Simulation summary

Within HSEsol, the Ta_Zr defect in orthorhombic HfZr₂TiSi₈ in Amm2, no. 38 (1 of 8 replaced) is found to have a DOS near E_F (about ±0.4 eV) of 0.227 states/eV per atom.
A neutral Pd vacancy (next to 8 Pd and 4 Zr) in LaZrPd6 in P4/mmm (32-atom cell) was studied in HSE, where its DOS near E_F (about ±0.4 eV) equals 0.162 states/eV per atom.